Computed values

rhombohedral In<sub>4</sub>AlPSb<sub>4</sub> in R3m | HISS | V/N 31.3 A^3/atom